Compound & Symmetry & System & Method & Remark & Result & experiment \\
\hline
rhombohedral MgVN₂ & R3̄m & spins alternating (0001) planes & DFT (r2SCAN) & - & volume 9.2 Å³ per atom & - \\
monoclinic Y₂WMoSi₂C & Cm & - & DFT (r2SCAN) & - & lattice constant a 11.07 Å; lattice constant b 3.832 Å; lattice constant c 7.130 Å; density 7.094 g/cm³; mean distance to the nearest neighbour 2.305 Å; β of the conventional cell 125.6 ° & - \\
trigonal RuCo₆Ag₃ & P3m1 & +3.6% uniaxial strain along [1-100] & MACE-MPA-0 (machine-learned potential) & - & volume 13.7 Å³ per atom & - \\
trigonal TiSn₃SSe₇ & P3m1 & +1.5% biaxial strain in the (0001) plane & PBEsol0 & - & theoretical smallest direct gap 1.641 eV & - \\
monoclinic Cu2SiS3 & Cc & - & hybrid DFT (HSE06) & - & density 3.925 g/cm³; mean distance to the nearest neighbour 2.173 Å; lattice constant a 6.338 Å; lattice constant b 11.21 Å; lattice constant c 6.285 Å; β of the conventional cell 107.8 ° & density 3.9 g/cm³ (monoclinic, low-temperature modification, experimental density), a = 5.29, c = 10.156 Å (low-temperature form, 298 K, on the paper's own axes) \\
trigonal Ga₈Te₃Se₅ & P3m1 & - & HSE06@PBE & - & theoretical smallest direct gap 1.077 eV & - \\
HgZnSe2 & Cm & -0.75% uniaxial strain along [11-20] & PET-MAD-S 1.6 (machine-learned potential) & - & volume 26.0 Å³ per atom & - \\
tetragonal AgIn₅ & I4/mcm & at 1 GPa & hybrid DFT (HSE06) & doubtful & density of states within about 0.4 eV of the Fermi level 0.321 states/eV per atom & - \\
CdMnSi & P4/nmm & - & OFR2 & - & net magnetic moment 0.00 μB per atom & - \\
tetragonal WFeRu₆ & P4/mmm & - & DFT (PBEsol) & not the ground state & bulk modulus 313 GPa & - \\
monoclinic SrN (strontium mononitride) & C2/m & - & optPBE-vdW & doubtful: it includes the strain energy of another functional's geometry & formation energy -0.69 eV per atom & - \\
InGaS3 & Cmc21 & -1% uniaxial strain along [001] & rev-vdW-DF2 & - & hole mass (harmonic mean over directions) 0.771 m_e; energy relative to the unstrained cell 0.817 meV/atom; uniaxial stress, positive in tension -1.055 GPa & - \\
tetragonal Ge₄S₂SeTe & P4/mmm & - & DFT (r2SCAN) & - & formation energy -0.04 eV per atom & - \\
Nb4Li3 & P6/mmm & - & r2SCAN+rVV10 & - & volume 16.4 Å³ per atom & - \\
Ga2SeS & Cm & -1% uniaxial strain along [100] & PET-OMat-S+D3(BJ) (machine-learned potential) & doubtful: it relaxed to a cell whose proportions differ from the given one's by over 8% & volume 22.9 Å³ per atom & - \\
monoclinic AuInGeSe₂S₂ & C2 & - & DFT (r2SCAN) & doubtful & hole mass (harmonic mean over directions) 1.261 m_e & - \\
triclinic SnAu₂F₈ & P1̄ & - & r2SCAN+D3(BJ) & - & formation energy -1.73 eV per atom & - \\
trigonal BaSi2 & P-3m1 & - & vdW-DF3-opt1 & - & density of states within about 0.2 eV of the Fermi level 0.325 states/eV per atom; mean Fermi velocity 5.624 10⁵ m/s & - \\
Ta₂MoS₆ & - & 2D sheet & DFT (r2SCAN) & - & formation energy -1.10 eV per atom & - \\
Ti2Ta2Ru2Co3Ni3 & R3m & - & DFT (PBEsol) & - & density of states within about 0.4 eV of the Fermi level 1.322 states/eV per atom & - \\
orthorhombic Al₅Ga₃N₈ & C222 & +1.5% uniaxial strain along [100] & DFT (LDA) & - & mean electron effective mass 0.33 electron masses & - \\
monoclinic C₇H₄Cl₂O & P2₁ & at 2 GPa & rVV10 & - & lowest optical phonon at the zone centre (negative if imaginary) 27.57 cm⁻¹ & - \\
Hf2SnS4Se2 & P3m1 & - & r2SCAN+rVV10 & - & formation energy -1.37 eV per atom & - \\
rhombohedral RbBrF₂ & R3̄m & on the lattice of CsBrF2 & DFT (r2SCAN) & - & mean electron effective mass 1.30 electron masses & - \\
tetragonal Pt₂Au₃ & I4/mmm & - & DFT (LDA) & - & density of states within about 0.2 eV of the Fermi level 0.571 states/eV per atom & - \\
tetragonal Zr₄FeCu₃ & P4/mmm & - & PBEsol+SOC & - & net magnetic moment 0.14 μB per atom & - \\
tetragonal Ag₁₂InSn₂ & I4/m & - & DFT (r2SCAN) & - & lattice constant a 6.629 Å; lattice constant c 12.55 Å; density 9.912 g/cm³; mean distance to the nearest neighbour 2.927 Å & - \\
trigonal Pb₅HgSeTe₅ & P3m1 & - & TASK & doubtful & mean electron effective mass 0.21 electron masses & - \\
orthorhombic SiAs (silicon arsenide) & Pnnm & at 8 GPa & DFT (r2SCAN) & - & density 4.677 g/cm³; mean distance to the nearest neighbour 2.375 Å; mean distance from the As site to its 3 nearest neighbours 2.392 Å & SiAs (C2/m) at ambient pressure: density 3.76 g/cm³ \\
tetragonal RbLi₂CrO₄ & I4̄2m & spins alternating (101) planes & vdW-DF-cx & - & net magnetic moment 0.00 μB per atom & - \\
Gd2CN2O2 & P-3m1 & +1.6% biaxial strain in the (0001) plane, other dimensions held & DFT (r2SCAN) & - & net magnetic moment 2.00 μB per atom & - \\
tetragonal Co₉ZnGa₂ & P4/mmm & - & LDA (VWN) & - & net magnetic moment 1.03 μB per atom & - \\